First-principles data

pristine Ru(0001), reaction Ru(tmm)(CO)3 → C7H5O3Ru* + H* (by C-H scission; Ru(tmm)(CO)3 = tricarbonyl(trimethylenemethane)ruthenium) at a full inhibitor layer of pivalic acid (bound by tBuCOOH → C5H9O2* + ½ H2; 3.8 per nm²), less one molecule per cell,, cell footprint 1.57 nm²
functional: rev-vdW-DF2//r2SCAN+rVV10
remark: not checked against measurements; the inhibitors move aside, over an unknown barrier; the top may be a constrained point on the way into the layer
transition-state energy (relative to the separated reactants): 0.16 eV
shift of the transition-state energy by the inhibitor (inhibited less uninhibited surface, each at its best site): 3.20 eV